First-principles data

amorphous InGaZnO4 with a low mass density of 5.24 g cm⁻³, Ga atom (with a share of the trapped electrons; neighbours O at 1.88, 1.91 and 1.93 Å; nearest metal Zn at 2.51 Å; 1.46 Å from the defect) at an O vacancy (charge 0; the missing O was bonded to 1 In, 1 Ga and 1 Zn; nearest metals Ga at 1.5 Å, Zn at 1.7 Å, In at 2.3 Å, Zn at 3.0 Å and Zn at 3.2 Å) by HSE06 ΔSCF on r²SCAN geometries (remark: not checked against measurements; a learned potential made the glass; the structure isn't a minimum in HSE06) -> Ga 2p chemical shift in binding energy, referenced to the average of all Ga sites in the defect-free film -0.47 eV
amorphous In-Ga oxide (In:Ga = 3:1), Ga atom (with a share of the trapped electrons; neighbours O at 1.85, 1.89 and 1.90 Å; nearest metal In at 2.50 Å; 2.46 Å from the defect) at interstitial H (charge -1; as a hydroxyl; nearest metals Ga at 2.5 Å, Ga at 2.5 Å, In at 2.5 Å, In at 2.6 Å and In at 2.7 Å) by r²SCAN ΔSCF (remark: not checked against measurements; a learned potential made the glass; metals trap two of the electrons, and in HSE06 such forms are almost never as stable as charge +1; without the cell's charged background, about 0.2 eV higher per unit of positive charge) -> Ga 2p chemical shift in binding energy, referenced to the average of all Ga sites in the defect-free film -0.13 eV